LiCaTa2O6F (space group #74) / r2SCAN meta-GGA / conduction-band effective mass 0.88 m0
cubic double perovskite Ba2YTaO6 / r2SCAN meta-GGA / conduction-band effective mass 0.67 m0
BaAg2S2 (space group #62) / r2SCAN meta-GGA / conduction-band effective mass 0.27 m0
Pb2TeO5 (space group #15) / r2SCAN meta-GGA / conduction-band effective mass 0.50 m0